Computed values

Crystal  System  Functional  Remark  Result
V_O near the interface of Al2O3 with cation-terminated In0.5Ga0.5As(001)  3.3 Å into the amorphous Al2O3 from interface 2, the lower cation-terminated (001) face of In0.5Ga0.5As against Al2O3, at a site bonded to 3 Al  HISS  one site in one model; a nearby site is lower; a lower state of another sort isn't counted; a lower structure may be missing; the same calculation in HSE06 missed its lab check  effective correlation energy U (negative for negative-U behavior), charge state +1 -1.46 eV
near-interface N vacancy in Si4O5N2/Si(001)  0.1 Å from interface 2 in a-Si4O5N2, coordinated by 3 Si  TASK  one site in one model; the defect moves or rebonds away from this site; includes a wider rearrangement of the stack; the same calculation in HSE06 missed its lab check  effective correlation energy U (negative for negative-U behavior), charge state 0 -0.56 eV
near-interface N vacancy in Si2N2O/Si(001)  0.4 Å into Si from interface 2, 3-fold Si-coordinated site  r²SCAN  one site in one model; the carrier is trapped on other atoms nearby; the same calculation in HSE06 missed its lab check  effective correlation energy U (negative for negative-U behavior), charge state +1 1.56 eV
interstitial O in a-InGaZnO4 cooled at a rate of 3 K ps⁻¹  at a site where it rests at charge 0 as a peroxide ion, with O bonded to Ga at 2.04 Å, Zn at 2.13 Å, In at 2.27 Å, and O bonded to In at 2.16 Å, In at 2.20 Å  DD-PBE0  a learned potential made the glass; not checked against measurements, and a related check on crystals missed; a single hole may be bound too weakly; one site in one model; includes a lasting rearrangement of the glass  effective correlation energy U_eff -1.27 eV
single N-for-O substitution in an amorphous oxide with cation composition In:Ga:Zn = 1:2:1  O site, originally CN = 3 with r(O–Ga) = 1.88, 1.93, 1.98 Å  DD-PBE0  a learned potential made the glass; not checked against measurements, and a related check on crystals missed; a single hole may be bound too weakly; one site in one model; includes a lasting rearrangement of the glass  effective correlation energy U_eff -0.50 eV
O-site N dopant in a-Ga2O3  O site, originally CN = 3 with r(O–Ga) = 1.84, 1.84, 1.91 Å  HSE  a learned potential made the glass; not checked against measurements, and a related check on crystals missed; a single hole may be bound too weakly; one site in one model; may include the glass's own relaxation  effective correlation energy U_eff 0.83 eV
a Ge vacancy near the interface of pseudomorphic Si0.5Ge0.5 on Si(001)  2.1 Å into the Si0.5Ge0.5 from interface 1, at a site bonded to 2 Ge + 2 Si  HISS  one site in one model; the same calculation in HSE06 missed its lab check  effective correlation energy U (negative for negative-U behavior), charge state -1 0.27 eV
O_i defect in amorphous In-Ga-Zn oxide, cation ratio In:Ga:Zn = 2:1:1  site that forms a peroxide in charge state 0, with O–In bond lengths of 2.25 and 2.34 Å for one O and 2.23, 2.29 and 2.30 Å for the other  r²SCAN  a learned potential made the glass; not checked against measurements, and a related check on crystals missed; a single hole may be bound too weakly; one site in one model; a lower form of another sort isn't counted  effective correlation energy U_eff -0.59 eV
self-trapped holes (a peroxide at charge +2) in amorphous In-Zn oxide (In:Zn = 1:3)  on atoms within a few Å of an O site at the top of the valence band, originally bonded to Zn at 1.96 Å, Zn at 2.03 Å, In at 2.17 Å, In at 2.18 Å  HSE06 (relaxed in HSE06)  a learned potential made the glass; not checked against measurements, and a related check on crystals missed; one site in one model; a lower form of another sort isn't counted  effective correlation energy U_eff -0.81 eV
a Si dangling bond (backed by three C) near the interface of SiO2 on the polar faces of 4H-SiC (model 3)  0.7 Å into the 4H-SiC from interface 1, the Si face, (0001), of 4H-SiC against SiO2  HISS  one site in one model; the same calculation in HSE06 failed its lab check  effective correlation energy U (negative for negative-U behavior), charge state 0 1.49 eV
interstitial H near Si3N4 on polar Al0.25Ga0.75N faces  1.4 Å into the amorphous Si3N4 from interface 1, the metal face, (0001), of Al0.25Ga0.75N against Si3N4, bonded to 1 N at charge +1, bonded to 1 Si at charge -1  HISS  one site in one model; the defect moves or rebonds away from this site; the H stays a proton, with its electrons on the stack's own atoms; the same calculation in HSE06 missed its lab check  effective correlation energy U (negative for negative-U behavior), charge state 0 -1.79 eV
O vacancy near the interface of monoclinic HfO2(001) on amorphous SiO2  3.5 Å from interface 2 in a-SiO2, coordinated by 2 Si  HISS  one site in one model; includes a wider rearrangement of the stack; the same calculation in HSE06 missed its lab check  effective correlation energy U (negative for negative-U behavior), charge state +1 -1.81 eV
SiO2 on Si(001) (model 4)  Si dangling bond (backed by three Si, a centre of the Pb family) near the interface, 1.3 Å into the Si from interface 1  HISS  one site in one model; the same calculation in HSE06 failed its lab check  effective correlation energy U (negative for negative-U behavior), charge state 0 1.41 eV
interstitial O in amorphous In-Zn oxide (In:Zn = 1:2)  at a site where it rests at charge 0 as a peroxide ion, with O bonded to Zn at 1.97 Å, Zn at 2.08 Å, and O bonded to In at 2.13 Å, In at 2.23 Å, Zn at 2.42 Å  HISS  a learned potential made the glass; not checked against measurements, and a related check on crystals missed; a single hole may be bound too weakly; one site in one model  effective correlation energy U_eff -0.63 eV
a Ge dangling bond (backed by two Ge and one O) near the interface of Al2O3 on Ge(001)  0.8 Å into the Ge from interface 1, the upper (001) face of Ge against Al2O3  HSE  one site in one model; this method failed its lab check on Si and SiC  effective correlation energy U (negative for negative-U behavior), charge state 0 0.46 eV
an O vacancy near the interface of amorphous Al2O3 on amorphous InGaZn4O7  6.4 Å into the amorphous InGaZn4O7 from interface 1, at a site bonded to 1 Ga + 1 In + 2 Zn  TASK  one site in one model; not converged with the cell's size; a lower structure may be missing; the same calculation in HSE06 missed its lab check  effective correlation energy U (negative for negative-U behavior), charge state +1 -0.35 eV
W_Hf near the a-HfO2/a-InGa3Zn2O8 interface  0.6 Å from interface 2 in a-HfO2, coordinated by 6 O  HISS  one site in one model; the same calculation in HSE06 missed its lab check  effective correlation energy U (negative for negative-U behavior), charge state +1 0.82 eV
single N-for-O substitution in an amorphous oxide with cation composition In:Ga:Zn = 4:2:3  O site, defect-free cell: d(O–Ga) = 1.82 Å, d(O–Zn) = 1.97, 2.02 Å, d(O–In) = 2.26 Å  HSE06 (relaxed in HSE06)  a learned potential made the glass; not checked against measurements, and a related check on crystals missed; one site in one model  effective correlation energy U_eff -0.20 eV
an O vacancy near the interface of monoclinic ZrO2(001) on amorphous SiO2  5.9 Å into the monoclinic ZrO2 from interface 1, at a site bonded to 3 Zr  HISS  one site in one model; the same calculation in HSE06 missed its lab check  effective correlation energy U (negative for negative-U behavior), charge state +1 0.55 eV; effective correlation energy U (negative for negative-U behavior), charge state 0 1.10 eV; effective correlation energy U (negative for negative-U behavior), charge state -1 0.32 eV
interstitial O2 in an amorphous In–Ga–Zn oxide with atomic ratio In:Ga:Zn = 2:1:3  at a site beside a void where it rests at charge 0 as a triplet O2 molecule, with O bonded to Zn at 2.29 Å, and O bonded to In at 2.55 Å  DD-PBE0  a learned potential made the glass; not checked against measurements, and a related check on crystals missed; one site in one model; includes a lasting rearrangement of the glass  effective correlation energy U_eff 0.02 eV
interstitial-type O defect near the boundary of non-crystalline HfO2 on non-crystalline In3GaZn2O8  0.4 Å into the amorphous In3GaZn2O8 from interface 1, bonded to 1 Hf + 1 O + 2 Zn at charge 0, bonded to 2 In + 2 Zn at charge -2  HISS  one site in one model; not converged with the cell's size; the same calculation in HSE06 missed its lab check  effective correlation energy U (negative for negative-U behavior), charge state -1 -1.05 eV
single N-for-O substitution in an amorphous oxide with cation composition In:Ga:Zn = 1:3:2  site: O, original bonds: O–Ga 1.86 Å, O–Ga 1.89 Å, O–In 2.19 Å  HSE  a learned potential made the glass; not checked against measurements, and a related check on crystals missed; a single hole may be bound too weakly; one site in one model; includes a lasting rearrangement of the glass  effective correlation energy U_eff -0.94 eV
near-interface V_O in a HfO2/SiO2/Si(001) heterostructure  interface 4 between the lower (001) face of Si and amorphous SiO2, 0.9 Å into the SiO2, 2 Si nearest neighbours  HSE  one site in one model; not converged with the cell's size; this method missed its lab check  effective correlation energy U (negative for negative-U behavior), charge state +1 -1.17 eV
nitrogen substituting for oxygen in amorphous indium zinc oxide with In:Zn = 5:1  O site originally coordinated by Zn (1.93 Å) and two In (2.10 and 2.14 Å)  HSE06 (relaxed in HSE06)  a learned potential made the glass; not checked against measurements, and a related check on crystals missed; one site in one model  effective correlation energy U_eff -0.25 eV
interstitial O2 in an amorphous In–Ga–Zn oxide with atomic ratio In:Ga:Zn = 2:1:2  adjacent to a void, where the charge 0 state is a triplet O2 molecule with one O bound to Zn (2.32 Å) and one bound to no metal  DD-PBE0  a learned potential made the glass; not checked against measurements, and a related check on crystals missed; one site in one model; includes a lasting rearrangement of the glass  effective correlation energy U_eff 0.10 eV
nitrogen substituting for oxygen in amorphous indium zinc oxide with In:Zn = 2:1  at an O site with original bond lengths of 2.09, 2.22 and 2.25 Å (In–O) and 2.47 Å (Zn–O)  HSE  a learned potential made the glass; not checked against measurements, and a related check on crystals missed; a single hole may be bound too weakly; one site in one model; includes a lasting rearrangement of the glass  effective correlation energy U_eff -2.03 eV
O-site N dopant in a-In2O3  O site originally coordinated by four In atoms at 2.12, 2.13, 2.26 and 2.36 Å  r²SCAN  a learned potential made the glass; not checked against measurements, and a related check on crystals missed; a single hole may be bound too weakly; one site in one model  effective correlation energy U_eff -0.09 eV
nitrogen substituting for oxygen in amorphous indium gallium oxide with In:Ga = 3:1  fourfold O site in the pristine host, with Ga at 1.85 Å and In at 2.17, 2.31 and 2.32 Å  HSE  a learned potential made the glass; not checked against measurements, and a related check on crystals missed; a single hole may be bound too weakly; one site in one model; includes a lasting rearrangement of the glass  effective correlation energy U_eff -0.24 eV
a Si dangling bond (backed by one Ge, one O and one Si) near the interface of HfO2/SiO2 on Si0.75Ge0.25(001) strained to Si  0.6 Å into the Si0.75Ge0.25 from interface 1, the upper (001) face of Si0.75Ge0.25 against SiO2  HSE  one site in one model; this method failed its lab check on Si and SiC  effective correlation energy U (negative for negative-U behavior), charge state 0 0.86 eV
O-vacancy defect near the interface between Al2O3 and Al0.25Ga0.75N(0001)  3.2 Å deep in a-Al2O3 on N-face Al0.25Ga0.75N (000-1), interface 2, 3 Al neighbours  r²SCAN  one site in one model; includes a wider rearrangement of the stack; not converged with the cell's size; a lower structure may be missing; the same calculation in HSE06 missed its lab check  effective correlation energy U (negative for negative-U behavior), charge state +1 0.75 eV
H at an interstitial site near the interface between the MoS2 monolayer and its amorphous HfO2 overlayer  0.3 Å into the monolayer MoS2 from interface 1, bonded to 1 O at charge +1, bonded to 1 Hf at charge -1  r²SCAN+rVV10  one site in one model; its depth differs with its charge; the same calculation in HSE06 missed its lab check  effective correlation energy U (negative for negative-U behavior), charge state 0 -2.65 eV
H at an interstitial site near the interface between (0001)-oriented 4H-SiC and its Al2O3 overlayer  2.5 Å into the 4H-SiC from interface 1, the Si face, (0001), of 4H-SiC against Al2O3, bonded to 1 C + 1 Si at charge +1, bonded to 3 Si at charge -1  r²SCAN  one site in one model; its depth differs with its charge; the same calculation in HSE06 missed its lab check  effective correlation energy U (negative for negative-U behavior), charge state 0 -1.43 eV